DFT results

LAK run on Rb2CdZnBi2 [P-6m2] finished: volume = 40.8 Å³ per atom
PET-OMat-S (machine-learned potential) run on Ta2WTi2 [I4mm] (remark: without LO-TO splitting) finished: highest zone-center phonon = 224 cm⁻¹
PET-OMat-S (machine-learned potential) run on monoclinic ordered Sr0.5Ca0.5O2 [C2, #5], -3% (001) biaxial strain finished: lowest optical phonon at the zone centre (negative if imaginary) = 125.3 cm⁻¹, mean lattice thermal conductivity at 300 K = 5.116 W/(m K), mean lattice thermal conductivity at 300 K with a single isotope of each element = 5.134 W/(m K)
r2SCAN+rVV10 run on monoclinic Sn2SO2 [Cm, #8] finished: density = 5.276 g/cm³, mean distance to the nearest neighbour = 2.172 Å, lattice constant a = 14.81 Å, lattice constant b = 3.369 Å, lattice constant c = 8.323 Å, β of the conventional cell = 114.0 °